SiFI adsorbed on Ti5Si3(0001) exposing both Si and Ti atoms was studied in rev-vdW-DF2 (remark: the program warned about an electronic state), where its shortest bond from adsorbate F to surface Ti equals 2.13 Å, its shortest bond from adsorbate Si to surface Ti equals 2.42 Å, its shortest bond from adsorbate I to surface Ti equals 2.88 Å, its F-Si bond length within the adsorbate equals 1.76 Å and its Si-I bond length within the adsorbate equals 2.60 Å.

trifluoroacetylacetone (enol) adsorbed on bare C54-TiSi2(001) (coverage 0.64 per nm², intact) was studied in r²SCAN+rVV10 (remark: the thin slab distorts; the surface is metastable, as it has a lower form), where its shortest bond from adsorbate F to surface Ti equals 2.26 Å, its shortest bond from adsorbate O to surface Ti equals 1.89 Å, its shortest bond from adsorbate C to surface Si equals 2.05 Å, its largest change in C-O bond length on adsorption equals 0.166 Å, its largest change in C-C bond length on adsorption equals 0.126 Å and its largest change in C-F bond length on adsorption equals 0.073 Å.